Calculated properties

HSE06 on r2SCAN geometries gives hexagonal InN (P63mc) with S substituting for 6.25% of the N atoms (2.0×10²¹ cm⁻³) (periodic neutral impurities, r2SCAN lattice of the undoped host, spin-orbit coupling neglected) (remark: not checked against measurements) an electron–dopant coupling strength (RMS matrix element × cell volume, Δk = 0.55 Å⁻¹, 1.44 eV from the CB edge) of 39 eV Å³.
TASK on r2SCAN geometries predicts that MgZnO2 (Pmc21) with 3.12% of the O sites occupied by H (1.3×10²¹ cm⁻³) (ordered alloy, periodic array of neutral dopants, site beside 2 Mg and 2 Zn, at the undoped r2SCAN lattice, site symmetry m, no spin-orbit coupling) (remark: not checked against measurements; another form is close in energy, and other methods may prefer it) has an electron–dopant coupling strength (RMS matrix element × cell volume, Δk = 0.74 Å⁻¹, 1.26 eV from the CB edge) of 200 eV Å³.
LAK on r2SCAN geometries predicts that β-Ga2O3:B (C2/m, [B] = 6.3×10²⁰ cm⁻³, on 1.67% of Ga sites) (r2SCAN cell dimensions of the dopant-free crystal, periodic neutral dopants on 4-coordinate sites with O ligands, local point group m, spin-orbit effects excluded) (remark: not checked against measurements; another form is close in energy, and other methods may prefer it) has an electron–dopant coupling strength (RMS matrix element × cell volume, Δk = 0.56 Å⁻¹, 0.92 eV from the CB edge) of 65 eV Å³.
LAK on r2SCAN geometries predicts that P6_3mc ZnO with a substitutional S_O concentration of 5.9×10²⁰ cm⁻³ (1.39% of O sites) (periodic neutral impurities, r2SCAN lattice of the undoped host, spin-orbit coupling neglected) (remark: not checked against measurements) has an electron–dopant coupling strength (RMS matrix element × cell volume, Δk = 0.40 Å⁻¹, 0.54 eV from the CB edge) of 51 eV Å³.
HSE06 on r2SCAN geometries predicts that N-substituted InSb (F-43m, 6.25% N occupancy on the Sb site, 9.0×10²⁰ cm⁻³) (periodic impurity array (q = 0), undoped r2SCAN+rVV10 latt. params., w/o SOC) (remark: not checked against measurements; the doped cell's gap is inverted; the doped cell is a semimetal) has an electron–dopant coupling strength (RMS matrix element × cell volume, Δk = 0.96 Å⁻¹, 0.72 eV from the CB edge) of 160 eV Å³.
HSE06 on r2SCAN geometries predicts that Zn2SnO4 (P4122) with Sb on 12.5% of the Sn sites (1.5×10²¹ cm⁻³) (periodic array of neutral dopants, at the undoped r2SCAN lattice, no spin-orbit coupling) (remark: not checked against measurements) has an electron–dopant coupling strength (RMS matrix element × cell volume, Δk = 0.81 Å⁻¹, 1.69 eV from the CB edge) of 76 eV Å³.
LAK on r2SCAN geometries predicts that cubic SrTiO3 (Pm-3m) containing 1.0×10²¹ cm⁻³ substitutional Sb on Ti sites (6.25% site fraction) (periodic neutral impurities, r2SCAN lattice of the undoped host, spin-orbit coupling neglected) (remark: not checked against measurements; forms that distort the whole host were lower) has an electron–dopant coupling strength (RMS matrix element × cell volume, Δk = 0.80 Å⁻¹, 0.09 eV from the CB edge) of 39 eV Å³.
r2SCAN on r2SCAN+rVV10 geometries predicts that Cl-doped 2H-WS2 (P63/mmc) with 1% of S sites substituted (3.7×10²⁰ cm⁻³) (bulk vdW solid, neutral dopant array, undoped-host lattice parameters from r2SCAN+rVV10, site point group m, SOC off) (remark: not checked against measurements; another form is close in energy, and other methods may prefer it) has an electron–dopant coupling strength (RMS matrix element × cell volume, Δk = 0.79 Å⁻¹, 0.02 eV from the CB edge) of 48 eV Å³.